1. amorphous Si3N4 with 4.3 NH2 and 4.3 NH per nm², reaction N-H* + Hf(NMe2)4 → N-Hf(NMe2)3* + HNMe2 (Hf(NMe2)4 = tetrakis(dimethylamido)hafnium), 1.16 nm² cell, gas at 10 Pa: transition-state theory on rev-vdW-DF2//r2SCAN+rVV10 (remark: this method missed its lab check on sticking probabilities; crowded by its periodic images; its edge-sharing tetrahedra may be unusually reactive; one patch of a glass that a learned potential made; the adsorbed molecule has a nearly broken bond; the slab has a lower form) Arrhenius activation energy of the reaction from the adsorbed state (250 °C) 0.24 eV, log10 of the rate constant of the reaction from the adsorbed state in s⁻¹ (250 °C) 10.7
2. amorphous InGaZnO4, H atom (neighbours Ga at 1.59 Å (which has 4 O), Zn at 1.83 Å (4 O); nearest O at 2.43 and 2.43 Å) at interstitial H (charge -1; as H on metal; nearest metals Ga at 1.6 Å, Zn at 1.8 Å, Ga at 2.9 Å, In at 3.0 Å and Ga at 3.2 Å): LAK on r2SCAN geometries (remark: such values missed their lab check, which had only other elements; a learned potential made the glass; usually not the lowest form at this charge) quadrupole coupling C_Q of ²H 0.084 MHz, field-gradient asymmetry η 0.11
3. bare RuAl(110), C atom (in C4F3; bonded to 2 F and C) of reacted hexafluorobutadiene (split into 3 × F (on Al and Ru) and C4F3 (on Al and Ru)), coverage 1.00 per nm²: r2SCAN+rVV10 (remark: other products may be lower) shortest bond length C-F 1.31 Å, longest bond length C-F 1.33 Å, bond length C-C 1.33 Å, height above the adsorbate-free surface's top heavy atom 2.7 Å
4. silicon (100)-(2×1) surface in which every dimer carries one OH group and one hydrogen atom (OH always on the same side of the row), reaction Si-H* + SiMe3(NMe2) → Si-SiMe3* + HNMe2 (SiMe3(NMe2) = (dimethylamino)trimethylsilane), 1.18 nm² cell, gas at 10 Pa: transition-state theory on r2SCAN+rVV10 (remark: this method missed its lab check on sticking probabilities; with estimated vibrations) log10 of the prefactor of the reaction from the adsorbed state in s⁻¹ (250 °C) 11.4, log10 of the rate constant of the reaction from the adsorbed state in s⁻¹ (250 °C) -3.8
5. gaseous Si(nPr)(OMe), name: methoxo(propyl)silicon: binary-encounter-Bethe (BEB) theory on Hartree-Fock orbitals with an ωB97M-V threshold (remark: not checked against measurements) electron-impact ionization rate coefficient (Maxwellian electrons, kT = 2 eV) 6.3e-16 m³/s, electron-impact ionization rate coefficient (Maxwellian electrons, kT = 3 eV) 4e-15 m³/s, electron-impact ionization rate coefficient (Maxwellian electrons, kT = 5 eV) 2.3e-14 m³/s, electron-impact ionization rate coefficient (Maxwellian electrons, kT = 10 eV) 1.1e-13 m³/s
6. 4H-SiC (P63mc), In on C's site, 4H polytype, hexagonal (h) C site, charge +2, 3 unpaired electrons, no free-carrier scattering, 1e20 defects/cm³, averaged over directions: HSE06 (partly with r2SCAN force constants) + T-matrix and Boltzmann transport (remark: the same calculation in r2SCAN missed its lab check on dopants that give free carriers; leaves out scattering by the defect's spin or reorientation; from a small supercell, whose images affect the defect strongly) lattice thermal conductivity at 300 K (with only the defect's mass change) 167 W/(m K)
7. acetone adsorbed on amorphous Al2O3 with 7.2 OH per nm², coverage 0.90 per nm², intact: r2SCAN+rVV10 (remark: one small patch, and a learned potential made the glass; the surface is metastable, as it has a lower form) deformation energy of the surface 0.56 eV, deformation energy of the adsorbate 0.09 eV, interaction energy of the deformed adsorbate and surface -1.82 eV, nonlocal dispersion term of the adsorption energy -0.24 eV
8. MoO2Cl2* → MoOCl2* + O* on Mo(321) precovered with 10.8 O/nm², 1.11 nm² cell: rev-vdW-DF2 (remark: this method missed its lab check on clean surfaces' barriers; the barrier may be far too high, as the path may not begin at the reactant's lowest pose; the saddle has no imaginary mode on a rigid slab; the layer rearranges into a higher form than its reference, and a lower one may exist; an earlier saddle may be higher) energy of the transition state relative to the gas-phase reactant -1.87 eV, energy of the transition state less that on the clean surface, both relative to the gas 4.02 eV
9. monoclinic ZrO2(-111), hydroxylated (4.5 bridging OH per nm²), reaction O-H* + Hf(NMe2)4 → O-Hf(NMe2)3* + HNMe2 (Hf(NMe2)4 = tetrakis(dimethylamido)hafnium) at a full inhibitor layer of (dimethylamino)trimethylsilane (bound by SiMe3(NMe2) + H* → SiC3H9* + C2H7N; 3.0 per nm²), less one molecule per cell,, 1.33 nm² cell, gas at 10 Pa: transition-state theory on rev-vdW-DF2//r2SCAN+rVV10 (remark: not checked against measurements; with estimated vibrations) log10 of the net rate per site in s⁻¹, ignoring competing reactions (150 °C) -6.1, log10 of the net rate per site in s⁻¹, ignoring competing reactions (250 °C) -6.1, log10 of the net rate per site in s⁻¹, ignoring competing reactions (350 °C) -6.1
10. decomposition of adsorbed Al(Me-amd)(C2H5)2 to surface-bound Al(Me-amd)(C2H5) and C2H5 fragments over Al/Co-terminated CoAl(110), Me-amd: N,N'-dimethylacetamidinate: r2SCAN+rVV10//rev-vdW-DF2 (remark: the same calculation in rev-vdW-DF2 missed its lab check; the slab's lower magnetic state isn't used) activation barrier from the adsorbed reactant 0.14 eV, energy of the transition state relative to the gas-phase reactant -2.05 eV
11. R-stacked bilayer of trigonal prismatic WSe2 with the top-layer anions directly above the bottom-layer metal atoms, under a vertical pressure of 2 GPa, sites lettered from the bottom, anions in capitals: DFT (LDA) (remark: not checked against measurements) interlayer spacing between the facing atomic planes 2.880 Å, electrostatic potential step (vacuum above minus below) -95.6 mV, interlayer shear mode of rigid layers 21.7 cm-1, interlayer breathing mode of rigid layers 35.6 cm-1, splitting of the top two valence bands at K 116 meV, mean electrostatic potential at the upper layer's atoms minus the lower's -91.4 mV
12. non-crystalline In-Ga oxide of metal composition In:Ga = 1:1, In atom (bonded to 6 O; 3.69 Å from the defect) at interstitial H (charge +1; as a hydroxyl; nearest metals In at 2.6 Å, Ga at 2.8 Å, In at 2.8 Å, Ga at 3.0 Å and Ga at 3.0 Å): LAK on r2SCAN geometries (remark: such values missed their lab check, which had only other elements; a learned potential made the glass) quadrupole coupling C_Q of ¹¹⁵In -217 MHz
13. cubic copper (Fm-3m, no. 225), atomic Cl_ads on the (111) face, unreconstructed, with the A step (close-packed, with a square microfacet), on the vicinal (557) surface with terraces 12.4 Å wide, one Cl per 7.6 Å of step, with Cl at the step, bonded to 2 Cu of the step's edge: DFT-PBEsol height above the unrelaxed step edge 1.60 Å, offset from the unrelaxed step edge towards the lower terrace 0.63 Å, shortest Cl-Cu distance 2.21 Å
14. H-transfer step from adsorbed CH3C(CH2)CH2 to the W(110) surface, CH3C(CH2)CH2* → CH3C(CH)CH2* + H*: harmonic transition-state theory on RPBE//rev-vdW-DF2 log10 of the forward rate constant in s⁻¹ (200 °C) 10.1, log10 of the forward rate constant in s⁻¹ (300 °C) 10.7, log10 of the forward rate constant in s⁻¹ (400 °C) 11.2, log10 of the backward rate constant in s⁻¹ (300 °C, per site at unit coverages) 5.6
15. the gas-phase reaction B(NHMe)3 → BH(NHMe)2 + HN=CH2: r2SCAN-D4//PBE0-D3(BJ) (remark: not checked against measurements) reaction enthalpy at 298 K 181.5 kJ/mol
16. amorphous In-Zn oxide (In:Zn = 5:1), In atom (with a share of the trapped electrons; neighbours O at 2.09, 2.24, 2.30, 2.35 and 2.61 Å; nearest metal In at 2.83 Å; 2.66 Å from the defect) at interstitial H (charge -1; as a hydroxyl; nearest metals In at 2.4 Å, In at 2.7 Å, In at 2.7 Å, In at 2.7 Å and In at 2.8 Å): DFT (r2SCAN) (remark: a learned potential made the glass; it may ionize in a larger cell; metals trap two of the electrons, and in HSE06 such forms are almost never as stable as charge +1) gain of s electrons in the atom's sphere (relative to the same atom without the defect) 0.11